compound; symmetry; theory; remark; result
orthorhombic EuWB4; Cmmm; DFT-r2SCAN; -; "maximum local magnetic moment 6.39 Bohr magnetons; magnetisation μ0M 1.08 T; absolute value of the spin polarization at EF 72 %; energy gain of the FM state over the most stable alternative spin configuration 17 meV per magnetic atom"
NaFe2(PO4)2; Pmma; r2SCAN+U; -; "maximum local magnetic moment 3.77 Bohr magnetons; magnetisation μ0M 0.00 T; absolute value of the spin polarization at EF 0.0 %; energy gain of the FM state over the most stable alternative spin configuration -9 meV per magnetic atom"
tetragonal Ca3Cu2O4Cl2; I4/mmm; DFT-r2SCAN; -; "maximum local magnetic moment 0.49 Bohr magnetons; magnetisation μ0M 0.00 T; energy gain of the FM state over the most stable alternative spin configuration -63 meV per magnetic atom"
orthorhombic BaEu2TiO5; Immm; DFT-r2SCAN; -; "maximum local magnetic moment 6.54 Bohr magnetons; magnetisation μ0M 1.23 T; absolute value of the spin polarization at EF 100 %; energy gain of the FM state over the most stable alternative spin configuration 11 meV per magnetic atom"
tetragonal EuRhGe; I41md; DFT-r2SCAN; -; "maximum local magnetic moment 6.72 Bohr magnetons; magnetisation μ0M 0.00 T; absolute value of the spin polarization at EF 0.0 %; energy gain of the FM state over the most stable alternative spin configuration -12.6 meV per magnetic atom"
Ni3(BO3)2; Pnnm; DFT-r2SCAN; the magnetic order is undecided; maximum local magnetic moment 1.67 Bohr magnetons
delafossite AgFeO2; R-3m; r2SCAN+U; -; "maximum local magnetic moment 4.00 Bohr magnetons; magnetisation μ0M 0.00 T"
tetragonal BaSr3Nb2Mo2O12; P-4; r2SCAN+rVV10; -; "maximum local magnetic moment 1.33 Bohr magnetons; magnetisation μ0M 0.00 T; absolute value of the spin polarization at EF 0.0 %; energy gain of the FM state over the most stable alternative spin configuration -181.2 meV per magnetic atom"
orthorhombic LiMnN; Fddd; DFT-r2SCAN; -; "maximum local magnetic moment 3.46 Bohr magnetons; magnetisation μ0M 0.00 T; energy gain of the FM state over the most stable alternative spin configuration -853.6 meV per magnetic atom"
rhombohedral Cr2V3Se6; R3; DFT-r2SCAN; -; "maximum local magnetic moment 3.09 Bohr magnetons; magnetisation μ0M 0.50 T; energy gain of the FM state over the most stable alternative spin configuration -73.8 meV per magnetic atom"
cubic LiTaCoGa; F-43m; DFT-PBE; -; "maximum local magnetic moment 0.52 Bohr magnetons; magnetisation μ0M 0.00 T; absolute value of the spin polarization at EF 0.0 %; energy gain of the FM state over the most stable alternative spin configuration -6.8 meV per magnetic atom"
Rb2NiFeO4; I-4; r2SCAN+U; -; "maximum local magnetic moment 3.62 Bohr magnetons; magnetisation μ0M 0.18 T; energy gain of the FM state over the most stable alternative spin configuration -327 meV per magnetic atom"
tetragonal Sr2NbMoO6; I4/m; DFT-HSE06; -; "maximum local magnetic moment 1.52 Bohr magnetons; magnetisation μ0M 0.00 T; energy gain of the FM state over the most stable alternative spin configuration -98 meV per magnetic atom"
monoclinic AlRuO4; P21/c; r2SCAN+rVV10; -; "maximum local magnetic moment 1.40 Bohr magnetons; magnetisation μ0M 0.00 T; energy gain of the FM state over the most stable alternative spin configuration -171 meV per magnetic atom"
NaSrTc2O6; I-42m; DFT-r2SCAN; -; "maximum local magnetic moment 1.09 Bohr magnetons; magnetisation μ0M 0.00 T; absolute value of the spin polarization at EF 0.0 %; energy gain of the FM state over the most stable alternative spin configuration -259 meV per magnetic atom"
BaCr2Bi2; I4/mmm; r2SCAN+rVV10; -; "maximum local magnetic moment 3.77 Bohr magnetons; magnetisation μ0M 0.00 T; absolute value of the spin polarization at EF 0.0 %; energy gain of the FM state over the most stable alternative spin configuration -27 meV per magnetic atom"